First-principles data

formula & space group & system & functional & remark & result \\
\hline
RbAu₄In₂ & I4/mcm & r2SCAN structure & r²SCAN & - & Sharvin conductance per unit area through the (001) plane 0.530 ×10¹⁵ S/m²; Sharvin conductance per unit area through the (100) plane 0.298 ×10¹⁵ S/m²; Sharvin conductance per unit area through the (110) plane 0.288 ×10¹⁵ S/m²; Sharvin conductance per unit area through the (101) plane 0.439 ×10¹⁵ S/m²; Sharvin conductance per unit area through the (111) plane 0.404 ×10¹⁵ S/m² \\
SiH₃I* dissociation to SiH₃* + I* over Si-terminated TiSi(210) (lattice constants b < c < a) & - & - & optB88-vdW//rev-vdW-DF2 & not checked against measurements & surface reaction energy ΔE, each adsorbate in its own cell -0.11 eV \\